First-principles data

We ran transition-state theory on HSE06-D3(BJ)//r2SCAN+rVV10 on MoO2Cl2 adsorbed on a full inhibitor layer of CF3COOH (bound by CF3COOH + OH* → C2O2F3* + H2O; 3.4 per nm²), less one molecule per cell, on non-crystalline SiO2 with 4.1 surface OH groups per square nanometer (cell footprint 1.45 nm², gas pressure set to 10 Pa) (remark: not checked against measurements; one patch of a glass that a learned potential made; the slab has a lower form; with estimated vibrations) and found that its log₁₀ of the equilibrium fractional surface coverage of the undissociated molecule at 400 °C, reactions excluded is -7.6.
We ran transition-state theory on r2SCAN+rVV10 on TaCl5 adsorbed on a full inhibitor layer of butanethiol (bound by BuSH → C4H9* + S* + ½ H2; 2.7 per nm²) on clean W(110) surface (cell footprint 1.48 nm², gas pressure set to 10 Pa) (remark: not checked against measurements; it binds more strongly between the inhibitors; rates may be too high at low temperature; with estimated vibrations) and found that its log₁₀ of the equilibrium fractional surface coverage of the undissociated molecule at 400 °C, reactions excluded is -7.4.